Simulation summary

CH₃NCHC(CH₂)OH on the Ni/Si-terminated NiSi(010) surface (b < a < c setting)
functional: optB88-vdW//rev-vdW-DF2
remark: the same calculation in rev-vdW-DF2 missed its lab check on binding energies
adsorption Gibbs free energy ΔG_ads(T, p) at T = 200 °C and p = 10 Pa, harmonic approximation: -1.21 eV
adsorption Gibbs free energy ΔG_ads(T, p) at T = 300 °C and p = 10 Pa, harmonic approximation: -0.90 eV
adsorption Gibbs free energy ΔG_ads(T, p) at T = 400 °C and p = 10 Pa, harmonic approximation: -0.60 eV

SiI₃CH₂CHCH₂/CoSi₂(110) with mixed Co/Si termination
functional: optB88-vdW//rev-vdW-DF2
remark: the same calculation in rev-vdW-DF2 missed its lab check on binding energies
adsorption Gibbs free energy ΔG_ads(T, p) at T = 200 °C and p = 10 Pa, harmonic approximation: -0.19 eV
adsorption Gibbs free energy ΔG_ads(T, p) at T = 300 °C and p = 10 Pa, harmonic approximation: 0.15 eV
adsorption Gibbs free energy ΔG_ads(T, p) at T = 400 °C and p = 10 Pa, harmonic approximation: 0.48 eV

Rh(CF3COCHCOCF3)(CO)₂ adsorbed on Rh(100), hfac: hexafluoroacetylacetonate
functional: optB88-vdW//rev-vdW-DF2
remark: the same calculation in rev-vdW-DF2 missed its lab check on binding energies
adsorption Gibbs free energy ΔG_ads(T, p) at T = 200 °C and p = 10 Pa, harmonic approximation: -2.76 eV
adsorption Gibbs free energy ΔG_ads(T, p) at T = 300 °C and p = 10 Pa, harmonic approximation: -2.44 eV
adsorption Gibbs free energy ΔG_ads(T, p) at T = 400 °C and p = 10 Pa, harmonic approximation: -2.12 eV

Al(iPr-amd)(CH₃)₂ on the Al-terminated NiAl(100) surface, iPr-amd: N,N'-diisopropylacetamidinate
functional: rev-vdW-DF2
remark: this method missed its lab check on binding energies; some starts fell apart, so it may be short-lived
adsorption Gibbs free energy ΔG_ads(T, p) at T = 200 °C and p = 10 Pa, harmonic approximation: -0.52 eV
adsorption Gibbs free energy ΔG_ads(T, p) at T = 300 °C and p = 10 Pa, harmonic approximation: -0.16 eV
adsorption Gibbs free energy ΔG_ads(T, p) at T = 400 °C and p = 10 Pa, harmonic approximation: 0.20 eV

Al(MeCp)Cl2 adsorbed on Al-terminated D023-ZrAl3(110)
functional: RPBE//rev-vdW-DF2
remark: the same calculation in rev-vdW-DF2 missed its lab check on binding energies
adsorption Gibbs free energy ΔG_ads(T, p) at T = 200 °C and p = 10 Pa, harmonic approximation: 0.36 eV
adsorption Gibbs free energy ΔG_ads(T, p) at T = 300 °C and p = 10 Pa, harmonic approximation: 0.64 eV
adsorption Gibbs free energy ΔG_ads(T, p) at T = 400 °C and p = 10 Pa, harmonic approximation: 0.92 eV

AlH2(hfac) adsorbed on Al/Cu-terminated θ-CuAl2(101), hfac: hexafluoroacetylacetonate
functional: rev-vdW-DF2
remark: this method missed its lab check on binding energies
adsorption Gibbs free energy ΔG_ads(T, p) at T = 200 °C and p = 10 Pa, harmonic approximation: -0.53 eV
adsorption Gibbs free energy ΔG_ads(T, p) at T = 300 °C and p = 10 Pa, harmonic approximation: -0.22 eV
adsorption Gibbs free energy ΔG_ads(T, p) at T = 400 °C and p = 10 Pa, harmonic approximation: 0.08 eV

F* on Al-terminated Ni₂Al₃(10-11) (* = surface-bound atom)
functional: optB88-vdW//rev-vdW-DF2
remark: the same calculation in rev-vdW-DF2 missed its lab check on binding energies
adsorption Gibbs free energy ΔG_ads(T, p) at T = 200 °C and p = 10 Pa, harmonic approximation: -4.99 eV
adsorption Gibbs free energy ΔG_ads(T, p) at T = 300 °C and p = 10 Pa, harmonic approximation: -4.78 eV
adsorption Gibbs free energy ΔG_ads(T, p) at T = 400 °C and p = 10 Pa, harmonic approximation: -4.57 eV

Al(N(CH3)2)2(acac) adsorbed on Al/Cu-terminated η2-CuAl(001) (axes b < c < a), acac: acetylacetonate
functional: optB88-vdW//rev-vdW-DF2
remark: the same calculation in rev-vdW-DF2 missed its lab check on binding energies
adsorption Gibbs free energy ΔG_ads(T, p) at T = 200 °C and p = 10 Pa, harmonic approximation: -1.69 eV
adsorption Gibbs free energy ΔG_ads(T, p) at T = 300 °C and p = 10 Pa, harmonic approximation: -1.33 eV
adsorption Gibbs free energy ΔG_ads(T, p) at T = 400 °C and p = 10 Pa, harmonic approximation: -0.97 eV